Calculated properties

AlNbC2 in P-6, no. 174 | r2SCAN+rVV10 | DOS within ~0.4 eV of EF 0.431 states/eV per atom
PtCrO2 in C2/m, no. 12, +2.4% uniaxial strain along [001] | MACE-MPA-0 (machine-learned potential) | atomic volume 11.9 Å³ per atom